Calculated properties

- IrO$_6$PuSr in P$\bar{3}$1c, no. 163, Ir-193 Mossbauer data: r²SCAN quadrupole splitting (Ir) 3.66 mm/s, field gradient Vzz (Ir) 22.2 ×10²¹ V/m², field gradient's asymmetry (Ir) 0.64
- Pd6AuAs in C2/m, 197Au Mössbauer spectrum: r²SCAN quadrupole splitting (Au) -0.65 mm/s, field gradient Vzz (Au) -6.13 ×10²¹ V/m², field gradient's asymmetry (Au) 0.04
- La3AuTe2 in C2/m, 197Au Mössbauer spectrum: r2SCAN+rVV10 quadrupole splitting (Au) -0.68 mm/s, field gradient Vzz (Au) -6.29 ×10²¹ V/m², field gradient's asymmetry (Au) 0.29
- AuGaPd in P$\bar{6}$2m, no. 189, Au-197 Mossbauer data: r²SCAN quadrupole splitting (Au) -1.11 mm/s, field gradient Vzz (Au) -10.1 ×10²¹ V/m², field gradient's asymmetry (Au) 0.49
- IrSe$_2$ (iridium(IV) selenide) in P$\bar{1}$, no. 2, Ir-193 Mossbauer data: r2SCAN+rVV10 quadrupole splitting (Ir) -3.27 mm/s, field gradient Vzz (Ir) -21.1 ×10²¹ V/m², field gradient's asymmetry (Ir) 0.18
- AgAuF$_8$Pd$_2$ in P$\bar{1}$, no. 2, Au-197 Mossbauer data: r2SCAN+rVV10 quadrupole splitting (Au) -1.36 mm/s, field gradient Vzz (Au) -12.7 ×10²¹ V/m², field gradient's asymmetry (Au) 0.18
- AuS$_2$Y in P6$_3$/mmc, no. 194, Au-197 Mossbauer data: r2SCAN+rVV10 quadrupole splitting (Au) -5.14 mm/s, field gradient Vzz (Au) -48.5 ×10²¹ V/m², field gradient's asymmetry (Au) 0.00
- Au$_2$RhY$_5$ in Pbam, no. 55, Au-197 Mossbauer data: r²SCAN quadrupole splitting (Au) -3.01 mm/s, field gradient Vzz (Au) -27.6 ×10²¹ V/m², field gradient's asymmetry (Au) 0.43
- AuCa$_2$Ir in P4/mmm, no. 123, Au-197 Mossbauer data: r²SCAN quadrupole splitting (Au) -0.18 mm/s, field gradient Vzz (Au) -1.70 ×10²¹ V/m², field gradient's asymmetry (Au) 0.00
- Sr3CuAu in C2/m, 197Au Mössbauer spectrum: r²SCAN quadrupole splitting (Au) -1.43 mm/s, field gradient Vzz (Au) -13.3 ×10²¹ V/m², field gradient's asymmetry (Au) 0.33
- CoIr$_2$Ni in C2/m, no. 12, Ir-193 Mossbauer data: r²SCAN quadrupole splitting (Ir) 0.66 mm/s, field gradient Vzz (Ir) 4.22 ×10²¹ V/m², field gradient's asymmetry (Ir) 0.29
- Au$_2$GaLa$_8$ in C2/m, no. 12, Au-197 Mossbauer data: r²SCAN quadrupole splitting (Au) 2.03 mm/s, field gradient Vzz (Au) 18.1 ×10²¹ V/m², field gradient's asymmetry (Au) 0.58
- Au$_2$GaNiO$_4$ in P$\bar{3}$m1, no. 164, Au-197 Mossbauer data: r²SCAN quadrupole splitting (Au) -1.99 mm/s, field gradient Vzz (Au) -18.8 ×10²¹ V/m², field gradient's asymmetry (Au) 0.05
- AgIrSr$_5$ in C2/c, no. 15, Ir-193 Mossbauer data: r²SCAN quadrupole splitting (Ir) -0.67 mm/s, field gradient Vzz (Ir) -3.82 ×10²¹ V/m², field gradient's asymmetry (Ir) 0.96
- AuLa$_2$PdRh in P2$_1$/m, no. 11, Au-197 Mossbauer data: r²SCAN quadrupole splitting (Au) 2.55 mm/s, field gradient Vzz (Au) 23.9 ×10²¹ V/m², field gradient's asymmetry (Au) 0.14
- AgAuCs$_4$O in P2$_1$/m, no. 11, Au-197 Mossbauer data: r²SCAN quadrupole splitting (Au) 0.29 mm/s, field gradient Vzz (Au) 2.57 ×10²¹ V/m², field gradient's asymmetry (Au) 0.68
- Hf2Ni2Ir4B in I4/mmm, 193Ir Mössbauer spectrum: r²SCAN quadrupole splitting (Ir) 2.32 mm/s, field gradient Vzz (Ir) 14.3 ×10²¹ V/m², field gradient's asymmetry (Ir) 0.58
- Au$_2$Cu$_6$Mn in C2/m, no. 12, Au-197 Mossbauer data: r²SCAN quadrupole splitting (Au) 0.65 mm/s, field gradient Vzz (Au) 5.62 ×10²¹ V/m², field gradient's asymmetry (Au) 0.74
- Au$_2$La$_2$Si$_4$YZn$_2$ in Immm, no. 71, Au-197 Mossbauer data: r²SCAN quadrupole splitting (Au) -1.28 mm/s, field gradient Vzz (Au) -11.9 ×10²¹ V/m², field gradient's asymmetry (Au) 0.32
- AgAuBaBi$_2$ in P2$_1$/m, no. 11, Au-197 Mossbauer data: r2SCAN+rVV10 quadrupole splitting (Au) 0.82 mm/s, field gradient Vzz (Au) 7.66 ×10²¹ V/m², field gradient's asymmetry (Au) 0.14
- Au$_2$CuF$_8$ in P2$_1$/c, no. 14, Au-197 Mossbauer data: r²SCAN quadrupole splitting (Au) -2.92 mm/s, field gradient Vzz (Au) -27.5 ×10²¹ V/m², field gradient's asymmetry (Au) 0.12
- CaIrMnSi$_2$ in I$\bar{4}$m2, no. 119, Ir-193 Mossbauer data: r²SCAN quadrupole splitting (Ir) 0.66 mm/s, field gradient Vzz (Ir) 4.26 ×10²¹ V/m², field gradient's asymmetry (Ir) 0.00
- GaIr$_2$Y$_2$ in C2/c, no. 15, Ir-193 Mossbauer data: r²SCAN quadrupole splitting (Ir) -5.65 mm/s, field gradient Vzz (Ir) -32.8 ×10²¹ V/m², field gradient's asymmetry (Ir) 0.85
- AuIn$_3$Sr in I4mm, no. 107, Au-197 Mossbauer data: r²SCAN quadrupole splitting (Au) -0.99 mm/s, field gradient Vzz (Au) -9.32 ×10²¹ V/m², field gradient's asymmetry (Au) 0.00
- Co$_5$Fe$_6$Ir in Immm, no. 71, Ir-193 Mossbauer data: r²SCAN quadrupole splitting (Ir) 0.18 mm/s, field gradient Vzz (Ir) 1.16 ×10²¹ V/m², field gradient's asymmetry (Ir) 0.05
- Au$_2$GeS$_3$ in Cmc2$_1$, no. 36, Au-197 Mossbauer data: r2SCAN+rVV10 quadrupole splitting (Au) -4.70 mm/s, field gradient Vzz (Au) -43.4 ×10²¹ V/m², field gradient's asymmetry (Au) 0.36
- LaPtAuCd2 in I4mm, 197Au Mössbauer spectrum: r²SCAN quadrupole splitting (Au) -3.13 mm/s, field gradient Vzz (Au) -29.5 ×10²¹ V/m², field gradient's asymmetry (Au) 0.00
- Ag$_3$Au$_2$Pd$_2$ in C2/m, no. 12, Au-197 Mossbauer data: r²SCAN quadrupole splitting (Au) -0.42 mm/s, field gradient Vzz (Au) -3.70 ×10²¹ V/m², field gradient's asymmetry (Au) 0.71
- Hf4AuC2As in P-6m2, 197Au Mössbauer spectrum: r²SCAN quadrupole splitting (Au) -4.18 mm/s, field gradient Vzz (Au) -39.5 ×10²¹ V/m², field gradient's asymmetry (Au) 0.00
- Ag5AuSn2 in Pbam, 197Au Mössbauer spectrum: r²SCAN quadrupole splitting (Au) 0.35 mm/s, field gradient Vzz (Au) 2.90 ×10²¹ V/m², field gradient's asymmetry (Au) 0.98
- La2Cu3AuAs4 in P-4m2, 197Au Mössbauer spectrum: r²SCAN quadrupole splitting (Au) -0.31 mm/s, field gradient Vzz (Au) -2.92 ×10²¹ V/m², field gradient's asymmetry (Au) 0.00
- Ge$_2$Hf$_2$IrRh in Pmc2$_1$, no. 26, Ir-193 Mossbauer data: r²SCAN quadrupole splitting (Ir) -1.49 mm/s, field gradient Vzz (Ir) -8.74 ×10²¹ V/m², field gradient's asymmetry (Ir) 0.83